dried amorphous SiO$_2$ with strained, exposed Si sites, 1.4 free OH/nm² and adsorbed CF$_2$, associative (non-dissociative) adsorption at 0.69 nm⁻² by r²SCAN+rVV10 (remark: one small patch, and a learned potential made the glass; the surface is metastable, as it has a lower form; at best metastable, as a reacted form is lower in r2SCAN+rVV10) => min. nonbonded d(C···H), C in adsorbate, H in surface 1.98 Å, largest-magnitude change in C-F bond length on adsorption (signed) -0.014 Å